First-principles data

Q: What does hybrid DFT (HSE06) give for Ba5BiMo4O8F21 [P1]?
A: The computed Eg^dir is 4.73 eV and the computed E_gap with SO coupling is 4.69 eV.

Q: What does DFT (r2SCAN) give for Zr2Fe3Pd intermetallic [R-3m]?
A: The modulus of rigidity (G) is 67 GPa and the Young's modulus is 174 GPa.

Q: What does the study of a defect (r²SCAN+rVV10, against HSE06's band edges) give for the H(i) defect in In8AsP7 [F-43m]?
A: The defect formation energy at mid-gap under the most favorable growth conditions is 1.52 eV.

Task: estimate the DFT (r2SCAN) result for copper gold oxide (Cu3AuO4) [P-6m2].
Answer: formation energy -0.57 eV atom⁻¹

Task: estimate the DFT (r2SCAN) result for mercury titanate [P21/c].
Answer: D_calc 7.08 g/cc and cohesive energy (E_coh) 4.83 eV atom⁻¹

Q: What does vdW-DF3-opt2 give for CaSb2Br2 [P-3m1]?
A: The D_calc is 4.34 g/cc.

Q: What does DFT (r2SCAN) give for magnesium aluminum fluoride (MgAlF5) [C2/c]?
A: The D_calc is 3.10 g/cc, the energy above the convex hull of competing phases is 46 meV per atom and the cohesive energy (E_coh) is 5.19 eV atom⁻¹.

Q: What does r²SCAN+U give for scandium iridium molybdenum oxide (ScIrMo6O16) [Immm]?
A: The D_calc is 6.47 g/cc, the energy above the convex hull of competing phases is 37 meV per atom and the electronic DOS g(EF) is 0.16 per eV per atom.

Task: estimate the DFT (r2SCAN) result for potassium sodium carbide (K3NaC24) [Pmm2].
Answer: bulk modulus K 113 GPa

Task: estimate the r²SCAN+rVV10 result for CsAl6O2N5 [I-42m].
Answer: computed band gap 2.57 eV

Q: What does r²SCAN+rVV10 give for the (100) face of barium thorate [Pnma]?
A: The surface energy γ is 1.15 J/m².

Q: What does DFT (r2SCAN) give for Ba3Ga3PaGe2O14 [P321]?
A: The formation energy is -2.67 eV atom⁻¹.

Q: What does r²SCAN+rVV10 give for beryllium tin fluoride (BeSnF4) [Pnma]?
A: The modulus of rigidity (G) is 17 GPa and the Young's modulus is 41 GPa.

Q: What does DFT (r2SCAN) give for yttrium cobalt osmium silicide (Y2CoOs3Si4) [P-4m2]?
A: The bulk modulus K is 171 GPa.

Task: estimate the a fit to the RPA's screening (on r²SCAN's bands) result for magnesium titanium oxide (Mg22Ti6O27) [P2/m].
Answer: screening wave vector 1.41 Å⁻¹

Q: What does DFT (r2SCAN) give for the (11-2) face of lanthanum aluminum rhodium oxide (La2AlRhO6) [P21/c]?
A: The valence band maximum below the vacuum level is 5.18 eV.

Q: What does DFT (r2SCAN) give for the (100) face of manganese nitride (Mn4N3) [I4/mmm]?
A: The E_ads(O) from r2SCAN is -1.20 eV, the E_ads(N) from r2SCAN is -1.17 eV and the r2SCAN-calculated ΔΔE_ads(N − O) is 0.03 eV.

Q: What does learned potential, on a structure that it relaxed and DFT didn't give for the (0001) face of Ir2Sn3 intermetallic [P63/mmc]?
A: The CO adsorption energy from a machine learning potential (structure relaxed with that potential, not DFT) is -1.13 eV.

Task: estimate the r²SCAN+U, scaled to measurement result for Ba2ZnTeO6 [R-3m].
Answer: Mn²⁺ luminescence energy from r2SCAN+U 1.70 eV

Q: What does r²SCAN+rVV10 give for antimony phosphate [P21/m]?
A: The self-trapping energy EST of a hole is 0.49 eV and the single-particle level of the hole polaron measured from the VBM is 1.78 eV.

Task: estimate the DFT (r2SCAN) result for Li3YPt2In2 intermetallic [R-3m].
Answer: D_calc 8.07 g/cc, cohesive energy (E_coh) 3.84 eV atom⁻¹ and electronic DOS g(EF) 0.376 per eV per atom

Q: What does DFT (r2SCAN) give for Pd4S [P-421c]?
A: The modulus of rigidity (G) is 39 GPa and the Young's modulus is 108 GPa.

Task: estimate the PBEsol, at the ground state's structure result for calcium lutetium scandium oxide (CaLuScO4) [Pnma].
Answer: estimated energy of the trivalent cerium 5d state below the bottom of the conduction band 0.58 eV

Task: estimate the r²SCAN+rVV10 result for lithium bismuth sulfide (Li7BiS2) [P41212].
Answer: net magnetization 0.00 μB per atom

Q: What does DFT (r2SCAN) give for the Va(O)^0 defect in nickel vanadium oxide (Ni2V8O15) [C2/c]?
A: The M_tot(with vacancy) − M_tot(pristine) is 2 μB.

Task: estimate the r²SCAN+rVV10, against HSE06's band edges result for the H(i) defect in Hg2Be2AuAlTe6 [C2].
Answer: donor ionization energy 0.75 eV, acceptor ionisation energy (EA − EV) 0.74 eV, depth ΔE of the deepest defect level from the closer of Ec and Ev 0.74 eV and E_f(H_i⁺, EF = E_VBM) 1.04 eV

Task: estimate the learned potential, on a structure that it relaxed and DFT didn't result for the (10-14) face of Pd2CuAg intermetallic [R-3m].
Answer: O adsorption energy from a machine-learned potential (geometry optimized with that potential, not DFT) 1.52 eV, OH adsorption energy from a machine learning potential (structure relaxed with that potential, not DFT) 0.44 eV and MLIP adsorption energy of O relative to that of OH (MLIP-relaxed structure, no DFT relaxation) 1.08 eV

Q: What does derived from HSE06, and from a hydrogen-like model (on r²SCAN's band mass), and from the study of a defect (r²SCAN, against HSE06's band edges) give for interstitial H in LiInO2 [R-3m]?
A: The defect formation energy of hydrogen in the +1 charge state at the hydrogen donor transition level is 1.78 eV.

Task: estimate the DFT (r2SCAN) result for actinium cobalt carbide (AcCoC2) [Amm2].
Answer: D_calc 8.78 g/cc, energy above the convex hull of competing phases 24 meV per atom, cohesive energy (E_coh) 6.04 eV atom⁻¹ and electronic DOS g(EF) 0.31 per eV per atom

Q: What does DFT (r2SCAN) give for IrPt12Ag13 intermetallic [R-3]?
A: The volume per atom is 16.0 Å3/atom.

Task: estimate the r²SCAN+rVV10 result for calcium yttrium hafnium selenide (CaY2HfSe6) [C2/m].
Answer: volume per atom 28.0 Å3/atom

Task: estimate the r²SCAN+U, scaled to measurement result for lithium zinc fluoride (Li2ZnF4) [Fd-3m].
Answer: Mn²⁺ luminescence energy from r2SCAN+U 2.56 eV